Computed values

Q: What does vdW-DF-cx give for a Ni-on-Hg substitution (Ni_Hg) in hexagonal mercuric oxide (1/12 substitution)?
A: The total spin magnetic moment of the cell is 2 Bohr magnetons and the max. atomic spin moment m_s is 1.502 Bohr magnetons.

Task: estimate the DFT (LDA) result for a neutral Ag-on-Sc antisite defect (Ag_Sc) in Cs2ScAgF6 [No. 225] (periodic cell with 40 atoms).
Answer: total spin magnetic moment of the cell 2 Bohr magnetons and max. atomic spin moment m_s 0.419 Bohr magnetons

Q: What does HLE16 give for Rb substituting for K in K2RuF2Cl4 [C2/m] (1 in 8)?
A: The total spin magnetic moment of the cell is 7.998 Bohr magnetons and the max. atomic spin moment m_s is 1.733 Bohr magnetons.

Q: What does DFT-PBEsol give for Cr substituting for Cu in Cu2ZnSnS4 [I-42m] (1 in 8) (remark: doubtful: the moment doesn't fit the electron count, so bands are partly filled on this k-mesh)?
A: The total spin magnetic moment of the cell is 4.628 Bohr magnetons and the max. atomic spin moment m_s is 3.418 Bohr magnetons.

Q: What does r2SCAN+D3(BJ) give for an As-on-Se substitution (As_Se) (site 2 of 5) in ordered SnS0.75Se1.25 [No. 156] (1/15 substitution) (remark: doubtful: the moment doesn't fit the electron count, so bands are partly filled on this k-mesh)?
A: The total spin magnetic moment of the cell is 0.750 Bohr magnetons and the max. atomic spin moment m_s is 0.142 Bohr magnetons.

Q: What does mTASK give for a neutral Pb-on-Pd antisite defect (Pb_Pd) in TiPdPb [No. 216] (periodic cell with 24 atoms) (remark: doubtful: the moment doesn't fit the electron count, so bands are partly filled on this k-mesh)?
A: The total spin magnetic moment of the cell is 0.955 Bohr magnetons and the max. atomic spin moment m_s is 0.151 Bohr magnetons.

Task: estimate the DFT (LDA) result for a neutral Cd monovacancy (V_Cd) (site 2 of 3) in Cd3HgZn3S7 [No. 160] (periodic cell with 42 atoms) (remark: doubtful: the moment doesn't fit the electron count, so bands are partly filled on this k-mesh).
Answer: total spin magnetic moment of the cell 0.999 Bohr magnetons and max. atomic spin moment m_s 0.270 Bohr magnetons

Task: estimate the vdW-DF result for a neutral N monovacancy (V_N) in NiC2N2S2 [No. 12] (periodic cell with 42 atoms).
Answer: total spin magnetic moment of the cell 11 Bohr magnetons and max. atomic spin moment m_s 1.329 Bohr magnetons

Task: estimate the MS-PBEl result for the neutral Mg self-interstitial (Mg_i) in MgCd5Te6 [No. 3] (periodic cell with 24 atoms) (remark: doubtful).
Answer: total spin magnetic moment of the cell 0.249 Bohr magnetons and max. atomic spin moment m_s 0.019 Bohr magnetons

Q: What does MS-B86bl give for a neutral Ge vacancy (site 2 of 2) in 4H-GeC [P63mc] (32-atom cell)?
A: The total spin magnetic moment of the cell is 0.000 Bohr magnetons and the max. atomic spin moment m_s is 0.348 Bohr magnetons.

Q: What does MS1 give for a neutral Ag vacancy in Ca2RuAgO6 [R3] (40-atom cell)?
A: The total spin magnetic moment of the cell is 3 Bohr magnetons and the max. atomic spin moment m_s is 1.370 Bohr magnetons.

Task: estimate the PBEsol+U result for a Re-on-Fe substitution (Re_Fe) in K2FeC4O4 [No. 70] (1/4 substitution).
Answer: total spin magnetic moment of the cell 0.976 Bohr magnetons and max. atomic spin moment m_s 0.145 Bohr magnetons

Q: What does DFT-r2SCAN give for Te substituting for B in Mg3BN3 [P63/mmc] (1 in 6)?
A: The total spin magnetic moment of the cell is 1 Bohr magnetons and the max. atomic spin moment m_s is 0.186 Bohr magnetons.

Task: estimate the DFT-r2SCAN result for a Eu-on-Ba substitution (Eu_Ba) (10-fold site) in BaHBr2 [No. 10] (1/8 substitution).
Answer: total spin magnetic moment of the cell 7 Bohr magnetons and max. atomic spin moment m_s 6.981 Bohr magnetons

Task: estimate the WC result for Sc substituting for Zr in AgFeZr2F11 [C2/m] (1 in 4).
Answer: total spin magnetic moment of the cell 9 Bohr magnetons and max. atomic spin moment m_s 3.960 Bohr magnetons

Q: What does r2SCAN+D3(BJ) give for a P-on-S substitution (P_S) (site 2 of 2) in Zr3S2Se4 [No. 156] (12.5% P substitution) (remark: doubtful)?
A: The total spin magnetic moment of the cell is 0.333 Bohr magnetons and the max. atomic spin moment m_s is 0.065 Bohr magnetons.

Q: What does DFT-r2SCAN give for a neutral Li monovacancy (V_Li) in LiBaBi [No. 194] (periodic cell with 24 atoms) (remark: doubtful)?
A: The total spin magnetic moment of the cell is 0.000 Bohr magnetons and the max. atomic spin moment m_s is 0.000 Bohr magnetons.

Task: estimate the DFT-r2SCAN result for a neutral As monovacancy (V_As) (site 2 of 4) in ordered In0.8Ga0.2As0.8Sb0.2 [No. 44] (periodic cell with 30 atoms) (remark: doubtful).
Answer: total spin magnetic moment of the cell 0.335 Bohr magnetons and max. atomic spin moment m_s 0.036 Bohr magnetons

Q: What does DFT-PBEsol give for a Br-on-S substitution (Br_S) in Np4SO3 [No. 221] (1/4 substitution)?
A: The total spin magnetic moment of the cell is 53.86 Bohr magnetons and the max. atomic spin moment m_s is 3.192 Bohr magnetons.

Task: estimate the DFT-PBEsol result for a neutral Be monovacancy (V_Be) (site 2 of 3) in Be3Zn4Te7 [No. 160] (periodic cell with 42 atoms) (remark: doubtful).
Answer: total spin magnetic moment of the cell 0.405 Bohr magnetons and max. atomic spin moment m_s 0.046 Bohr magnetons

Q: What does r2SCAN+D3(BJ)-ATM give for a neutral Sb monovacancy (V_Sb) in KSb4F13 [No. 82] (periodic cell with 36 atoms)?
A: The total spin magnetic moment of the cell is 1 Bohr magnetons and the max. atomic spin moment m_s is 0.167 Bohr magnetons.

Task: estimate the WC result for a Pd-on-vanadium substitution (Pd_V) (site 3 of 3) in BaV3O8 [No. 11] (1/12 substitution).
Answer: total spin magnetic moment of the cell 3 Bohr magnetons and max. atomic spin moment m_s 0.694 Bohr magnetons

Q: What does BEEF-vdW give for a Ga-on-Ta substitution (Ga_Ta) in ferroelectric lithium tantalate (12.5% Ga substitution)?
A: The total spin magnetic moment of the cell is 2 Bohr magnetons and the max. atomic spin moment m_s is 0.466 Bohr magnetons.

Q: What does BEEF-vdW give for a neutral K vacancy (9-fold site) in K7TaAs4 [Pmn21] (24-atom cell)?
A: The total spin magnetic moment of the cell is 0.999 Bohr magnetons and the max. atomic spin moment m_s is 0.136 Bohr magnetons.

Q: What does optB88-vdW give for a neutral Pt monovacancy (V_Pt) (site 2 of 2) in TiSnPt2S8 [No. 156] (periodic cell with 36 atoms)?
A: The total spin magnetic moment of the cell is 1.998 Bohr magnetons and the max. atomic spin moment m_s is 0.488 Bohr magnetons.

Q: What does rMS-RPBEl give for a Sc-on-Sr substitution (Sc_Sr) in SrH2O2 [No. 62] (1/8 substitution)?
A: The total spin magnetic moment of the cell is 0.999 Bohr magnetons and the max. atomic spin moment m_s is 0.038 Bohr magnetons.

Task: estimate the r2SCAN+rVV10 result for a W-on-Sn substitution (W_Sn) (site 2 of 2) in ordered Sn0.5Ge0.25Si0.25O2 [No. 44] (1/8 substitution).
Answer: total spin magnetic moment of the cell 1.926 Bohr magnetons and max. atomic spin moment m_s 0.958 Bohr magnetons

Q: What does TM give for a P-on-S substitution (P_S) (next to 2 Co, 1 Cr and 1 Mg) in MgCoCrS4 [No. 74] (1/16 substitution)?
A: The total spin magnetic moment of the cell is 11 Bohr magnetons and the max. atomic spin moment m_s is 2.868 Bohr magnetons.

Q: What does HSE12 give for a Pb-on-In substitution (Pb_In) (site 2 of 2) in In2Al4N5As [No. 156] (1/8 substitution) (remark: doubtful)?
A: The total spin magnetic moment of the cell is 0.500 Bohr magnetons and the max. atomic spin moment m_s is 0.165 Bohr magnetons.

Task: estimate the mTASK result for a Sb-on-Se substitution (Sb_Se) in SeO2 (selenium dioxide) [No. 19] (1/8 substitution).
Answer: total spin magnetic moment of the cell 0.998 Bohr magnetons and max. atomic spin moment m_s 0.287 Bohr magnetons

Q: What does rev-vdW-DF2 give for a Bi-on-Si substitution (Bi_Si) in wurtz-stannite MgCu2SiSe4 (1/4 substitution) (remark: doubtful)?
A: The total spin magnetic moment of the cell is 0.336 Bohr magnetons and the max. atomic spin moment m_s is 0.034 Bohr magnetons.

Q: What does HSE12s give for the neutral Sc self-interstitial (Sc_i) in Sc3IrO7 [No. 20] (periodic cell with 44 atoms) (remark: not the ground state)?
A: The total spin magnetic moment of the cell is 5 Bohr magnetons and the max. atomic spin moment m_s is 0.867 Bohr magnetons.